First-principles data

| formula | symmetry | theory | remark | B_0 [GPa] |
|---|---|---|---|---|
| VNO2F6 | C2/m, monoclinic | SevenNet-l3i5+D3(BJ) (machine-learned potential) | doubtful: it relaxed to a cell whose proportions differ from the given one's by over 8% | 12 |